A Ga atom (bonded to 4 O; 3.49 Å from the defect) at interstitial H (charge -1; as a hydroxyl; nearest metals Zn at 2.6 Å, In at 2.6 Å, In at 2.7 Å, Ga at 3.0 Å and In at 3.4 Å) in amorphous InGaZnO4 (cooled at 270 K/ps) was studied in LAK on r2SCAN geometries (remark: such values missed their lab check; a learned potential made the glass; metals trap two of the electrons, and in HSE06 such forms are almost never as stable as charge +1), where its quadrupole coupling C_Q of ⁷¹Ga equals 19.9 MHz. Within HSE06 on r2SCAN geometries, a Ga atom (neighbours O at 1.84, 1.92, 1.96 and 1.99 Å; H at 1.80 Å; nearest metal Zn at 2.87 Å; 1.8 Å from the defect) at an O vacancy holding one H (charge +1; as H on metal; the missing O was bonded to 2 In and 1 Ga; nearest metals Ga at 1.8 Å, In at 2.1 Å, In at 2.2 Å, Ga at 3.1 Å and Ga at 3.2 Å) in In-Ga-Zn oxide (amorphous, 1:3:2 metal atomic ratio) (remark: such values missed their lab check; a learned potential made the glass) is found to have a quadrupole coupling C_Q of ⁷¹Ga of 8.6 MHz and a field-gradient asymmetry η of 0.67. Within r2SCAN with semicore states, a Ga atom (bonded to 5 O at 1.85 to 2.08 Å) in amorphous In-Ga-O with In:Ga = 1:5 (non-defective cell, melt-quench realization 2) (remark: such values missed their lab check; a learned potential made the glass) is found to have a quadrupole coupling C_Q of ⁷¹Ga of -13.8 MHz. Within r2SCAN with semicore states, a Ga atom (bonded to 5 O at 1.84 to 2.14 Å) in In-Ga-Zn oxide (amorphous, 1:1:2 metal atomic ratio) (non-defective cell, melt-quench realization 3) (remark: such values missed their lab check; a learned potential made the glass) is found to have a quadrupole coupling C_Q of ⁷¹Ga of -17.0 MHz. A Ga atom (bonded to 5 O at 1.84 to 2.32 Å) in In-Ga-Zn oxide (amorphous, 4:2:3 metal atomic ratio) (non-defective cell, melt-quench realization 1) was studied in r2SCAN with semicore states (remark: such values missed their lab check; a learned potential made the glass), where its quadrupole coupling C_Q of ⁷¹Ga equals -19.2 MHz. A Ga atom (neighbours O at 1.86, 1.88, 1.91, 1.94 and 2.07 Å; nearest metal Ga at 2.80 Å; 2.57 Å from the defect) at interstitial H (charge +1; as a hydroxyl; nearest metals Ga at 2.5 Å, Ga at 2.6 Å, Ga at 2.6 Å, Ga at 3.2 Å and Ga at 3.3 Å) in Ga₂O₃ in the amorphous state was studied in HSE06 on r2SCAN geometries (remark: such values missed their lab check; a learned potential made the glass), where its quadrupole coupling C_Q of ⁷¹Ga equals -23.7 MHz and its field-gradient asymmetry η equals 0.57. Within HSE06 on r2SCAN geometries, a Ga atom (bonded to 5 O; 2.75 Å from the defect) at interstitial H (charge -1; as a hydroxyl; nearest metals Ga at 2.5 Å, Ga at 2.6 Å, Ga at 2.6 Å, Ga at 2.7 Å and Ga at 2.8 Å) in amorphous Ga-Zn-O with Ga:Zn = 5:1 (remark: such values missed their lab check; a learned potential made the glass; metals trap two of the electrons, and in HSE06 such forms are almost never as stable as charge +1) is found to have a quadrupole coupling C_Q of ⁷¹Ga of -9.8 MHz. A Ga atom (bonded to 4 O; 3.57 Å from the defect) at an O vacancy holding one H (charge -1; as H on metal; the missing O was bonded to 1 Ga and 2 Zn; nearest metals Zn at 1.8 Å, Zn at 2.1 Å, Zn at 2.7 Å, Zn at 2.7 Å and Ga at 2.9 Å) in amorphous Ga-Zn oxide (Ga:Zn = 1:5) was studied in HSE06 on r2SCAN geometries (remark: such values missed their lab check; a learned potential made the glass; metals trap two of the electrons, and in HSE06 such forms are almost never as stable as charge +1), where its quadrupole coupling C_Q of ⁷¹Ga equals 11.1 MHz. Within LAK on r2SCAN geometries, a Ga atom (bonded to 4 O; 3.51 Å from the defect) at an O vacancy holding one H (charge -1; as H on metal; the missing O was bonded to 2 In and 1 Ga; nearest metals Ga at 1.7 Å, In at 2.3 Å, In at 2.4 Å, Ga at 3.1 Å and In at 3.2 Å) in amorphous In-Ga oxide (In:Ga = 1:1) (remark: such values missed their lab check; a learned potential made the glass; metals trap two of the electrons, and in HSE06 such forms are almost never as stable as charge +1) is found to have a quadrupole coupling C_Q of ⁷¹Ga of -19.3 MHz. A Ga atom (bonded to 4 O; 3.67 Å from the defect) at an O vacancy (charge +2; the missing O was bonded to 2 In and 2 Zn; nearest metals Zn at 2.4 Å, In at 2.4 Å, In at 2.4 Å, Zn at 2.9 Å and Zn at 3.4 Å) in amorphous In-Ga-Zn oxide (In:Ga:Zn = 1:1:4) was studied in HSE06 on r2SCAN geometries (remark: such values missed their lab check; a learned potential made the glass), where its quadrupole coupling C_Q of ⁷¹Ga equals 15.4 MHz. A Ga atom (bonded to 5 O at 1.88 to 2.02 Å) in amorphous Ga-Zn-O with Ga:Zn = 1:1 (non-defective cell, melt-quench realization 2) was studied in HSE06 on r2SCAN geometries (remark: such values missed their lab check; a learned potential made the glass; the sign means little, as η is near 1), where its quadrupole coupling C_Q of ⁷¹Ga equals 12.9 MHz. Within r2SCAN with semicore states, a Ga atom (bonded to 4 O at 1.84 to 1.89 Å) in In-Ga-Zn oxide (amorphous, 1:4:1 metal atomic ratio) (non-defective cell, melt-quench realization 1) (remark: such values missed their lab check; a learned potential made the glass) is found to have a quadrupole coupling C_Q of ⁷¹Ga of -8.2 MHz. A Ga atom (bonded to 5 O; 3.86 Å from the defect) at interstitial H (charge -1; as a hydroxyl; nearest metals Zn at 2.3 Å, In at 2.5 Å, Zn at 2.5 Å, In at 2.6 Å and Ga at 2.7 Å) in amorphous In-Ga-Zn oxide (In:Ga:Zn = 2:1:2) was studied in DFT-r2SCAN (remark: such values missed their lab check; a learned potential made the glass; it may ionize in a larger cell; metals trap two of the electrons, and in HSE06 such forms are almost never as stable as charge +1; includes a lasting rearrangement of the glass), where its quadrupole coupling C_Q of ⁷¹Ga equals -20.2 MHz and its field-gradient asymmetry η equals 0.84. Within HSE06 on r2SCAN geometries, a Ga atom (bonded to 4 O; 2.70 Å from the defect) at interstitial H (charge -1; as H on metal; nearest metals Zn at 1.6 Å, In at 2.1 Å, Ga at 2.7 Å, Zn at 2.8 Å and In at 3.2 Å) in In-Ga-Zn oxide (amorphous, 2:1:1 metal atomic ratio) (remark: such values missed their lab check; a learned potential made the glass; usually not the lowest form at this charge) is found to have a quadrupole coupling C_Q of ⁷¹Ga of 14.3 MHz. Within LAK on r2SCAN geometries, a Ga atom (bonded to 4 O; 3.28 Å from the defect) at interstitial H (charge +1; as a hydroxyl; nearest metals Ga at 2.2 Å, Ga at 2.5 Å, Ga at 2.7 Å, In at 2.8 Å and Ga at 3.3 Å) in amorphous In-Ga-Zn oxide (In:Ga:Zn = 2:2:1) (remark: such values missed their lab check; a learned potential made the glass) is found to have a quadrupole coupling C_Q of ⁷¹Ga of -12.4 MHz. A Ga atom (bonded to 5 O; 2.45 Å from the defect) at interstitial H (charge -1; as a hydroxyl; nearest metals Zn at 2.3 Å, Ga at 2.4 Å, Zn at 2.9 Å, In at 2.9 Å and Ga at 3.0 Å) in amorphous In-Ga-Zn oxide (In:Ga:Zn = 1:2:1) was studied in LAK on r2SCAN geometries (remark: such values missed their lab check; a learned potential made the glass; metals trap two of the electrons, and in HSE06 such forms are almost never as stable as charge +1; includes a lasting rearrangement of the glass), where its quadrupole coupling C_Q of ⁷¹Ga equals -13.3 MHz. Within DFT-r2SCAN, a Ga atom (bonded to 4 O; to 5 O without the defect; 3.62 Å from the defect) at an O vacancy (charge 0; the missing O was bonded to 4 In; nearest metals In at 1.8 Å, In at 2.2 Å, In at 2.3 Å, In at 2.4 Å and Ga at 3.6 Å) in amorphous In-Ga oxide (In:Ga = 3:1) (remark: such values missed their lab check; a learned potential made the glass) is found to have a quadrupole coupling C_Q of ⁷¹Ga of 18.5 MHz and a field-gradient asymmetry η of 0.22. Within DFT-r2SCAN, a Ga atom (bonded to 5 O; 2.72 Å from the defect) at interstitial H (charge +1; as a hydroxyl; nearest metals In at 2.6 Å, Zn at 2.7 Å, In at 2.7 Å, Ga at 2.7 Å and In at 2.8 Å) in amorphous In-Ga-Zn oxide (In:Ga:Zn = 3:1:1) (remark: such values missed their lab check; a learned potential made the glass) is found to have a quadrupole coupling C_Q of ⁷¹Ga of -16.0 MHz and a field-gradient asymmetry η of 0.86. A Ga atom (bonded to 4 O at 1.82 to 1.93 Å) in In-Ga-Zn oxide (amorphous, 5:1:6 metal atomic ratio) (non-defective cell, melt-quench realization 1) was studied in r2SCAN with semicore states (remark: such values missed their lab check; a learned potential made the glass), where its quadrupole coupling C_Q of ⁷¹Ga equals 19.4 MHz.